DFT results

β-Si3N4(0001), surface coverage 6.0 NH2 nm⁻² and 6.0 NH nm⁻², reaction N-Hf(NMe2)3* + NH3 → N-Hf(NH2)(NMe2)2* + HNMe2 (co-reactant's ligand exchange; following N-H* + Hf(NMe2)4 → N-Hf(NMe2)3* + HNMe2; the grafted Hf is bonded to one NH and one NH2 of the surface), 1.50 nm² cell by r2SCAN+rVV10 → length of the new Hf-N bond in the product 2.03 Å